ZrZnGa (#12) / r2SCAN+D3(BJ)-ATM / formation enthalpy -0.57 eV atom⁻¹
ZrAuAg2 (Pmm2) / r2SCAN meta-GGA / formation enthalpy -0.19 eV atom⁻¹
NbCoAg (#194) / DFT (PBEsol) / formation enthalpy 0.28 eV atom⁻¹
Sc2HfAg (#123) / MS2 (remark: doubtful: it includes the strain energy of another functional's geometry) / formation enthalpy -0.12 eV atom⁻¹
Ta2Al (#139) / RPA@r2SCAN / formation enthalpy -0.13 eV atom⁻¹; vs experiment: Ta2Al (P42/mnm): formation enthalpy = -34.2 kJ/mol (298 K, Knudsen effusion mass spectrometry)
In2Au2Ag (#164) / DFT-LDA (remark: doubtful: it includes the strain energy of another functional's geometry) / formation enthalpy -0.17 eV atom⁻¹
Ge2TeSe6 (C2/m) / r2SCAN meta-GGA (remark: doubtful: it includes the strain energy of another functional's geometry) / formation enthalpy -0.09 eV atom⁻¹
GaSb3Se3Te3 (Pm) / DFT-LDA (remark: doubtful: it includes the strain energy of another functional's geometry) / formation enthalpy -0.17 eV atom⁻¹
BeCdSn2As4 (#82) / rSCAN (remark: doubtful: it includes the strain energy of another functional's geometry) / formation enthalpy -0.21 eV atom⁻¹
BaIr2Sb2 (#139) / rev-vdW-DF2 / formation enthalpy -0.45 eV atom⁻¹
ordered HgS0.75Te0.25 (#115) / SCAN (remark: doubtful: it includes the strain energy of another functional's geometry) / formation enthalpy -0.15 eV atom⁻¹
Pt2AgB (#65) / r2SCAN meta-GGA / formation enthalpy -0.07 eV atom⁻¹